LAK on r²SCAN geometries predicts that an O atom (bonded to 2 In and 2 Zn at 1.97 to 2.29 Å) in amorphous InGaZnO4 of low density (5.24 g/cm³) (defect-free, quenched sample 5) (remark: such values missed their lab check; a learned potential made the glass) has a ¹⁷O NMR quadrupolar coupling parameter C_Q of -1.77 MHz.